1. BaCoSi2 in Pmmn, (100) surface, 9.7 Å film: HSE (remark: doubtful: it includes the strain energy of another functional's geometry) specific surface energy 1.1 J m-2
2. CrHfCN in Cm, Mn<sub>Cr</sub>, 1 out of 8: GGA-PBEsol (remark: doubtful) net spin magnetic moment per cell 0.282 μ_B, largest local spin magnetic moment μ<sub>spin</sub> 2.011 μ_B
3. BaCaZn in C2/m: GGA-PBEsol (remark: without LO-TO splitting) highest phonon wavenumber at q = 0 (without LO–TO splitting) 171 cm-1
4. Ga<sub>2</sub>AlAsSe<sub>3</sub> in Cm: r²SCAN unit-cell edge length a 13.10 Å, b 3.894 Å, c-axis lattice parameter 6.833 Å
5. BaCu<sub>2</sub>Sb<sub>2</sub>Se<sub>6</sub> in P-1, (010) facet, 13.6 Å thick film: HSE calculated electronic band gap 1.2 eV
6. dicobalt nitride in Pbcn, neutral Co<sub>N</sub>, 24-atom supercell: GGA-PBEsol average displacement of first-nearest-neighbor atoms away from the defect site 0.244 Å, largest atomic shift in the host crystal 0.699 Å
7. La3Ir4P4 in Immm, Au substituting for Ir (4-fold site), 1 in 12: SCAN+rVV10 DOS within ~0.4 eV of E<sub>F</sub> 0.386 states/eV per atom
8. In<sub>2</sub>Al<sub>2</sub>NAs<sub>3</sub> in Amm2: DFT-LDA DOS within ~0.4 eV of E<sub>F</sub> 0.194 states/eV per atom